| crystal | symmetry | method | remark | mixing energy relative to SrBiVO5 and SrSbVO5 in the P-1 structure [meV per atom] |
|---|---|---|---|---|
| Sr2BiSbV2O10 | P1, triclinic | LDA+U | doubtful: it includes the strain energy of another functional's geometry | -4.665 |